DFT results

- a-In–Ga–Zn–O with cation ratio In:Ga:Zn = 2:3:1, 102 O atoms, melt-quench model no. 7, without defects: r2SCAN (remark: not checked against measurements; a learned potential made the glass) standard deviation of the initial-state O 1s core-level shift across atoms 0.35 eV, minimum initial-state O 1s binding energy shift relative to the mean -0.82 eV, most positive initial-state O 1s chemical shift from the average binding energy of these oxygen atoms 0.70 eV
- a-In–Ga–Zn–O with cation ratio In:Ga:Zn = 1:3:2, Ga atom (bonded to 4 O at 1.82 to 1.89 Å) (the higher in coupling of 2 such), melt-quench model no. 8, without defects: r2SCAN with semicore states (remark: such values missed their lab check; a learned potential made the glass) ⁷¹Ga C_Q 16.5 MHz
- zincblende InP, In-site Pd (PdIn), total magnetic moment 2 μB for q = +1 and 3 μB for q = 0: DD-r2SCAN (remark: the same atoms are lower as another defect; the spin is unsure; such barriers missed their lab check, and real ones can be far lower) Marcus activation energy for hole capture by the defect in charge state 0 0.01 eV
- wurtzite ZnO (P63mc), Cu on Zn's site next to N on O's site, charge +3, spin 1/2, about Cs symmetry, nucleus: O with 4 Zn at 1.89 to 1.99 Å, 4.05 Å from the atom with the most spin: HSE06 (remark: may be spin-contaminated) ¹⁷O HFC principal value Aii (lowest in magnitude) -0.95 MHz, intermediate-magnitude principal value of the ¹⁷O hyperfine tensor -0.96 MHz, largest-magnitude principal value of the ¹⁷O hyperfine tensor -3.57 MHz, core-polarization contribution to the ¹⁷O isotropic hyperfine coupling constant 0.51 MHz
- bulk CdF2 (Fm-3m), etch reaction CdF2(s) + 2 H(Me2amd)(g) → Cd(Me2amd)2(g) + 2 HF(g) (Me2amd = N,N'-dimethylacetamidinate): rev-vdW-DF2//r2SCAN+rVV10 (remark: only r2SCAN+rVV10 has a lab check's verdict) energy change of the overall reaction per etched atom 2.49 eV
- 2H-AlN, Al-site Tc (TcAl), total magnetic moment 1 μB for q = +1 and 0 μB for q = 0: r2SCAN (remark: from an extrapolated curve; such barriers missed their lab check, and real ones can be far lower) hole capture barrier Eb (classical, CCD, initial charge state q = 0) 1.18 eV
- 1,1,2,3,4,4-hexafluorobuta-1,3-diene on clean tantalum (110), undissociated, 0.81 molecules/nm²: r2SCAN+rVV10 (remark: at best metastable, as a reacted form is lower in r2SCAN+rVV10) closest bonding distance of adsorbate F to surface Ta 2.54 Å, largest C-F bond length change upon adsorption 0.029 Å
- wurtzite GaN (P6_3mc, hexagonal), Ga monovacancy paired with Ga-site Mg (VGa–MgGa), total magnetic moment 3 μB for q = -1 and 2 μB for q = -2: r2SCAN (remark: the spin is unsure; the pair isn't bound at some charges; this method missed its lab check) trap level Et − Ev (−/2−) 1.24 eV, trap depth Ec − Et (−/2−) 1.12 eV